Simulation summary

Within r2SCAN+rVV10, a free-standing (100) slab of nonpolar orthorhombic (Pbcn) ZrO₂ with 6 cation layers (hkl in the 5.0 × 5.6 × 5.2 Å cell setting, NH-for-O substitution at 1 per 29 Å² on each face) (remark: the same calculation in HSE06 missed its lab check; the Pbcn crystal isn't quite a minimum; it may have no barrier to the lower form; sensitive to the arrangement of H; only metastable; the k-mesh can miss a band edge) is found to have an IE from the bulk valence band edge (two-face mean) of 6.71 eV.